DFT results

tetragonal BaIn₂O₄ (I4₁/amd)
functional: rev-vdW-DF2
remark: doubtful
direction-averaged hole mass mh (harmonic mean): 4.194 m_0

tetragonal Ca₃STe₂ (I4/mmm)
functional: PBEsol+D3
direction-averaged hole mass mh (harmonic mean): 0.332 m_0

trigonal TiHfS₃Se (P3m1)
functional: MS2
remark: doubtful: the gap is so narrow that the bands may be inverted
direction-averaged hole mass mh (harmonic mean): 0.194 m_0

orthorhombic Li₃VSe₂Te₂ (Cmm2)
functional: DFT (PBEsol)
direction-averaged hole mass mh (harmonic mean): 1.016 m_0
G_Hill: 3.11 GPa
E_Hill: 8.39 GPa
Hill-averaged Poisson ratio: 0.349
longitudinal sound speed in the polycrystalline material: 2.021 km/s

tetragonal Fr₅CuO₂S (P4/mmm)
functional: DFT (PBEsol)
remark: doubtful
direction-averaged hole mass mh (harmonic mean): 2.048 m_0

rhombohedral AuCNS (R3m)
functional: rev-vdW-DF2
direction-averaged hole mass mh (harmonic mean): 0.555 m_0

cubic RbCs₂As (Fm3̄m)
functional: DFT-LDA
remark: doubtful: the gap is so narrow that the bands may be inverted
direction-averaged hole mass mh (harmonic mean): 0.754 m_0

monoclinic Mg₃CdHg₂Te₆ (C2/m)
functional: HSE06 hybrid DFT
remark: doubtful
direction-averaged hole mass mh (harmonic mean): 0.596 m_0

tetragonal LiKSSe₄ (I4̄)
functional: DFT (PBEsol)
remark: doubtful
direction-averaged hole mass mh (harmonic mean): 1.088 m_0

orthorhombic Bi₄O₄TeS (Cmmm)
functional: DFT (PBEsol)
remark: doubtful: it relaxed to a cell whose proportions differ from the given one's by over 8%
direction-averaged hole mass mh (harmonic mean): 0.460 m_0
G_Hill: 33.30 GPa
E_Hill: 88.33 GPa
highest Γ-point phonon frequency of the simulation cell: 460.9 cm-1
enthalpy of mixing ΔH_mix from the I4/mmm end members Bi₂O₂Te and Bi₂O₂S: 20.83 meV per atom
Hill-averaged Poisson ratio: 0.326

orthorhombic Ga₃AlSbAs₃ (Pmm2)
functional: DFT (PBEsol)
remark: doubtful: the gap is so narrow that the bands may be inverted
direction-averaged hole mass mh (harmonic mean): 0.068 m_0

tetragonal MnGa₂O₄ (I4̄)
functional: r2SCAN meta-GGA
remark: doubtful
direction-averaged hole mass mh (harmonic mean): 4.493 m_0

triclinic RbSbCl₃F (P1)
functional: r2SCAN meta-GGA
remark: doubtful
direction-averaged hole mass mh (harmonic mean): 1.952 m_0

rhombohedral Cs₃Ag₃As₂ (R3̄m)
functional: r2SCAN+D3(BJ)-ATM+SOC
direction-averaged hole mass mh (harmonic mean): 1.070 m_0

rhombohedral AgKH₂ (R3m)
functional: DFT-LDA
direction-averaged hole mass mh (harmonic mean): 0.695 m_0

rhombohedral Sc₃Se₂SF₃ (R32)
functional: r2SCAN meta-GGA
direction-averaged hole mass mh (harmonic mean): 0.518 m_0

N4S5 (P21)
functional: rVV10
remark: doubtful
direction-averaged hole mass mh (harmonic mean): 1.958 m_0

Ca4AsSe2Cl (I4/mmm)
functional: mTASK
remark: doubtful
direction-averaged hole mass mh (harmonic mean): 0.882 m_0

trigonal CsMgBiBr₆ (P312)
functional: DFT (PBEsol)
remark: doubtful
direction-averaged hole mass mh (harmonic mean): 5.615 m_0

Li3VS3Se (R3m)
functional: DFT (PBEsol)
remark: doubtful
direction-averaged hole mass mh (harmonic mean): 1.800 m_0

rhombohedral MgZn₂In₂O₆ (R3m)
functional: DFT (PBEsol)
direction-averaged hole mass mh (harmonic mean): 1.534 m_0
G_Hill: 46.06 GPa
E_Hill: 124.4 GPa
c11: 217.8 GPa
c12: 139.7 GPa

cubic Be₂RuH₆ (Fm3̄m)
functional: r2SCAN meta-GGA
direction-averaged hole mass mh (harmonic mean): 0.455 m_0

monoclinic Hf₃SnS₈ (P2)
functional: TPSS
direction-averaged hole mass mh (harmonic mean): 0.382 m_0

monoclinic Cs₃La₃S₃Te₂Se (Cm)
functional: BEEF-vdW
direction-averaged hole mass mh (harmonic mean): 0.825 m_0